First-principles data

r²SCAN+rVV10 predicts that trigonal SrAs2O6 (P-31m) has a total magnetic moment per atom of 0.00 μ_B/atom.
r²SCAN gives cubic Ba2ZnH6 (Fm-3m) a ρ of 4.61 g/cm3 and an E_coh per atom of 2.65 eV atom⁻¹.